Computed values

Crystal & Symmetry & Case & Functional & Result \\
\hline
KBaSb & F-43m, no. 216 & - & DFT (PBEsol) & conduction-band effective mass 0.23 m₀ \\
Rb$_2$TaNbS$_6$ & Imm2, no. 44 & - & HSE06 hybrid DFT & formation enthalpy -1.13 eV atom⁻¹ \\
HfZrB$_4$ & Pmmm, no. 47 & 1 + 1 superlattice & r2SCAN meta-GGA & density 8.589 g/cm^3; average nearest-neighbour interatomic distance 2.051 Å; unit cell dimension a 3.151 Å; lattice parameter b 3.516 Å; unit-cell edge length c 5.461 Å; average distance between Zr and its 12 nearest neighbours 2.534 Å \\
TiBiS$_2$ & P-6m2, no. 187 & - & DFT (PBEsol) & total magnetic moment per atom 0.05 μB/atom \\